First-principles data

With r²SCAN+rVV10, we obtain for the band of the skeletal bend at C bonded to Mo and O (mixed with the skeletal bend at Mo bonded to five C and N; the lower in wavenumber of 2 such; one mode per cell) at the reacting site after the step Mo(CO)6 → Mo(CO)5* + CO on β-Si3N4(0001) with 6.0 NH2 and 6.0 NH per nm² (1.5 nm² cell) (remark: such values missed their lab check in r2SCAN+rVV10; the product may have lower forms) a harmonic frequency of 489 cm⁻¹ and a ν̃_harm with H replaced by ²H of 489 cm⁻¹.
With PBE0-D3(BJ)/SMD//B3LYP-D4, we obtain for F⁻-induced Ge-Ge bond breaking in GeH2(OH)-GeH3 (a germanium cluster model) in water (1 M etchant, 3 more waters treated explicitly, associative channel) (remark: this method missed its lab check) a G(reactant complex) − G(separated reactants) at 25 °C of 27.1 kJ/mol, a G_rel of the 1st intermediate (adduct, T = 25 °C, referenced to separated reactants) of 52.7 kJ/mol, a ΔG‡ of TS2 (Ge–Ge scission, 25 °C) measured from the separated reactants of 116.7 kJ/mol, a free energy of intermediate 2, with the bond cleaved and a new group on the centre, relative to the isolated reactants at 25 °C of 110.5 kJ/mol, a Gibbs free energy change ΔG from the free reactants to the 3rd intermediate (bond broken, central atom bearing a new group) at 25 °C of 116.3 kJ/mol and a ΔG(isolated reactants → H-transfer TS4) at 25 °C of 127.7 kJ/mol.
With r²SCAN+rVV10, we obtain for MoO2Br2 adsorbed on clean Co(0001) (lateral cell area: 0.84 nm²) (remark: the adsorbed molecule has a nearly broken bond) a closest approach of the molecule's Mo to any surface Co atom of 2.41 Å, a closest approach of the molecule's O to any surface Co atom of 1.98 Å, a closest approach of the molecule's Br to any surface Co atom of 2.50 Å, a maximum relative elongation of the molecule's Mo–Br bonds on adsorption of 21 % and a Bader charge of the adsorbate of -1.15 e.
With CCSD(T)//ωB97X-D3(BJ), we obtain for dissociative ionization of gas-phase BBr3 by electron impact to give BBr2⁺ + Br + 2e⁻ (remark: not checked against measurements) a minimum energy thermochemically required for the reaction at 0 K of 11.31 eV.
Calculations on antisite nitrogen on the gallium sublattice in wurtzite gallium(III) nitride (charge +2, Cs symmetry, local vibrational mode: the 5th highest of 7, mostly of atoms other than the defect's N, in a phonon gap) with r²SCAN yield a fraction of the mode's kinetic energy on an N atom 1.41 Å from the defect N (larger fraction of 2 such atoms) of 0.41, an E_kin(atom)/E_kin(mode) for N at 1.41 Å from the defect N (smaller ratio of 2 such atoms) of 0.40 and a modal KE fraction (N neighbor, 1.30 Å from defect N) of 0.11.
Calculations on CHCHC(ads) → CCHC(ads) + H(ads) on Rh(111) at an I precoverage of 4.0 nm⁻² (simulation cell of 1.01 nm² in the surface plane) with harmonic transition-state theory on rev-vdW-DF2 (remark: this method missed its lab check on clean surfaces' barriers) yield a log10 of the forward rate constant in s⁻¹ at 200 °C of 5.6, a log10 of the forward rate constant in s⁻¹ at 300 °C of 7.0, a log10 of the forward rate constant in s⁻¹ at 400 °C of 7.9 and a log10(k_rev/s⁻¹) at 300 °C, per site at unit coverages of 9.0.
Calculations on the reaction NH3* → NH2* + H* on Mo(110) precovered with 2.3 (Cp) per nm² (1.75 nm² cell) with r²SCAN+rVV10//rev-vdW-DF2 (remark: the same calculation in rev-vdW-DF2 missed its lab check on clean surfaces' barriers; any barrier to entering the layer is left out) yield an ETS relative to the gas-phase reactant of -0.24 eV.
With r²SCAN on r²SCAN+rVV10 geometries, we obtain for a surface Zr atom (bonded to 8 O; 1.9 Å below the adsorbate-free surface's top heavy atom) beside reacted SiH2Cl2 (split into SiH2 (on O) and 2 × Cl (on Zr)) on hydroxylated (-111) surface of monoclinic ZrO2 with 4.5 bridging OH groups per nm² (θ = 0.75 nm⁻²) (remark: other products may be lower) a ground-state QTAIM charge of Zr of 2.66 e and a Bader atomic charge q(Zr) in the core-hole final state, hole charge counted of 2.71 e.